Simulation summary

| Crystal | Space group | Case | Theory | Remark | Result |
|---|---|---|---|---|---|
| 4H-carborundum | - | Si-vacancy-assisted migration of Si-site N, path: the lowest for long-range travel within one plane, charge -2 | DFT (r2SCAN) | the supercell may bias an open shell's anisotropy; not checked against measurements | migration energy E$_{m}$ at ΔV/V$_{0}$ = -1.5% (hydrostatic) 6.022 eV; migration energy E$_{m}$ at ΔV/V$_{0}$ = +1.5% (hydrostatic) 5.684 eV; diffusion barrier at -2% equibiaxial strain in the (001) plane 5.788 eV; diffusion barrier at +2% equibiaxial strain in the (001) plane 5.897 eV; minimum hopping barrier among orientations at ε = -1% under uniaxial stress σ ∥ [100] 5.788 eV; minimum hopping barrier among orientations at ε = +1% under uniaxial stress σ ∥ [100] 5.833 eV |
| wurtzite zinc(II) oxide | P6$_{3}$mc, no. 186 | interstitial Mn (Mn$_{\mathrm{i}}$) diffusion, path: the lowest for long-range travel, charge +2 | DFT (r2SCAN) | a rival form or path lies close; the supercell may bias an open shell's anisotropy; not checked against measurements | migration energy E$_{m}$ at ΔV/V$_{0}$ = -1.5% (hydrostatic) 0.593 eV; migration energy E$_{m}$ at ΔV/V$_{0}$ = +1.5% (hydrostatic) 0.550 eV; diffusion barrier at -2% equibiaxial strain in the (001) plane 0.587 eV; diffusion barrier at +2% equibiaxial strain in the (001) plane 0.539 eV; minimum hopping barrier among orientations at ε = -1% under uniaxial stress σ ∥ [100] 0.564 eV; minimum hopping barrier among orientations at ε = +1% under uniaxial stress σ ∥ [100] 0.540 eV |
| monoclinic gallia | - | interstitial Pt (Pt$_{\mathrm{i}}$) diffusion, path: the lowest for long-range travel along one line, charge 0 | DFT (r2SCAN) | not checked against measurements | migration energy E$_{m}$ at ΔV/V$_{0}$ = -1.5% (hydrostatic) 0.896 eV; migration energy E$_{m}$ at ΔV/V$_{0}$ = +1.5% (hydrostatic) 0.815 eV; diffusion barrier at -2% equibiaxial strain in the (001) plane 0.910 eV; diffusion barrier at +2% equibiaxial strain in the (001) plane 0.764 eV; E$_{m}$ under [100] uniaxial stress at -1% strain 0.866 eV; E$_{m}$ under [100] uniaxial stress at +1% strain 0.843 eV |